Calculated properties

Cu2 Hg1 S2 Se1 Si1 Te1 (Cm, #8) (+2% [001] uniaxial strain) was studied in DFT (r2SCAN), where its volume equals 22.3 Å³/atom.
Al1 B4 Ti1 (P6/mmm, #191) (+1.5% (11-20) biaxial strain) was studied in MS2, where its density of states within about 0.4 eV of the Fermi level equals 0.210 states/eV per atom.
Within DFT (r2SCAN), In4BNSb4 (R3m) is found to have a volume of 27.4 Å³/atom.
Hf2 S5 Sn1 Te1 (P3m1, #156) (+3% (0001) biaxial strain) was studied in r2SCAN+D3(BJ), where its energy relative to the unstrained cell equals 19.18 meV/atom and its mean in-plane stress, positive in tension equals 4.196 GPa.